With r²SCAN+rVV10, we obtain for the band of the symmetric Si-C stretch of CH3 bonded to Si (one mode per cell) at the reacting site after the step SiMe3Cl → SiMe3* + Cl* on pristine m-HfO2(-111) surface (1.3 nm² per periodic cell) (remark: such values missed their lab check in r2SCAN+rVV10; the product may have lower forms) a harmonic frequency ω of 620 cm⁻¹ and a harmonic band position after H → D exchange of 550 cm⁻¹.
Calculations on the band of the Si-O stretch of OH bonded to Si (mixed with the symmetric N-C stretch of CH3 bonded to N; the higher in wavenumber of 2 such; one mode per cell) at the reacting site before the step O-Mo(NMe2)3* → O-MoH(NMe2)2* + MeN=CH2 (earlier: Mo(NMe2)4 binds at O-H and loses NMe2 as HNMe2) on SiO2(101) (α-cristobalite, 4.9 single silanols/nm²) (1.6 nm² per periodic cell) with r²SCAN+rVV10 (remark: such values missed their lab check in r2SCAN+rVV10) yield a harmonic frequency ω of 957 cm⁻¹.
With r²SCAN+rVV10, we obtain for the band of the Ga-O stretch of O bonded to Ga and Si (one mode per cell) at the reacting site before the step O-SiH2(NEt2)* + H2O → O-SiH2(OH)* + HNEt2 (earlier: SiH2(NEt2)2 binds at O-H and loses NEt2 as HNEt2) on InGaZnO4 (amorphous, surface OH: 6.9 nm⁻²) (1.2 nm² per periodic cell) (remark: such values missed their lab check in r2SCAN+rVV10; one small patch, and a learned potential made the glass) a harmonic frequency ω of 591 cm⁻¹.
With r²SCAN+rVV10, we obtain for a gain peak (mostly the C-C stretch of CH bonded to two C and Pt) in the infrared difference spectrum (after less before, reacting groups only, field normal to the surface, 20 cm-1 line width) of the step Pt(MeCp)Me3 → C9H15Pt* + H* (Pt(MeCp)Me3 dissociates at a C-H bond of the ring's methyl) on Ru(0001) + 1/4 ML O (hcp hollows, 2×2) (1.0 nm² per periodic cell) (remark: such values missed their lab check in r2SCAN+rVV10; the product may have lower forms) a harmonic frequency ω of 1378 cm⁻¹.
Calculations on C on O's site next to N on O's site in alpha-Al2O3 (R-3c) (charge +2, C1 symmetry, local vibrational mode: the highest of 2, shared by the defect's C and N) with RPBE at r²SCAN's lattice (remark: its lab check passed, but had no case like this) yield a harmonic frequency ω of 1114 cm⁻¹.
Calculations on Be on the C site in 4H-SiC (P63mc) (4H polytype, charge -1, C1 but nearly C3v symmetry, local vibrational mode: the only one, in a phonon gap) with PBEsol at r²SCAN's lattice (remark: its lab check passed, but had no case like this) yield a harmonic frequency ω of 646 cm⁻¹.
With rev-vdW-DF2, we obtain for the band of the antisymmetric Si-N stretch of NH bonded to two Si (one mode per cell) at the reacting site after the step N-H* + SiH3(NiPr2) → N-SiH3* + HNiPr2 on β-Si3N4(0001) with 6.0 NH2/nm² and 6.0 NH/nm² (1.5 nm² per periodic cell) (remark: such values missed their lab check in r2SCAN+rVV10; the product may have lower forms) a harmonic frequency ω of 933 cm⁻¹.
Calculations on the band of the scissor of BH2 bonded to B (one mode per cell) at the reacting site after the step Si-H* + B2H6 → Si-B2H5* + H2 on H-passivated Si(100)-2×1 surface made up of H–Si–Si–H dimers (1.2 nm² per periodic cell) with DFT (PBEsol) (remark: the product may have lower forms) yield a harmonic frequency ω of 1111 cm⁻¹.
With RPBE at r²SCAN's lattice, we obtain for the complex formed by C on the As site and Li in an interstitial position in zinc-blende GaAs (F-43m) (charge 0, C3v symmetry, local vibrational mode: the highest of 4, mainly a stretch of Ga-C) a harmonic wavenumber for a supercell of 64 lattice sites with single-k-point sampling of 526 cm⁻¹.
With RPBE, we obtain for N on Se's site in 2H-WSe2 (P63/mmc) (2H polytype, at the measured lattice, charge 0, C3v symmetry, local vibrational mode: the 2nd highest of 3, 2-fold degenerate) a harmonic frequency ω of 568 cm⁻¹.
With rev-vdW-DF2, we obtain for the band of the bend of SH bonded to Si and Zn (mixed with the rock of CH3 bonded to Si; the higher in wavenumber of 2 such; one mode per cell) at the reacting site after the step S-H* + SiMe3(NMe2) → S-SiMe3* + HNMe2 on H2S/zb-ZnS(110) (one molecule per top-layer Zn, 1/3 dissociated into SH and H) (1.2 nm² per periodic cell) (remark: the product may have lower forms) a harmonic frequency ω of 648 cm⁻¹.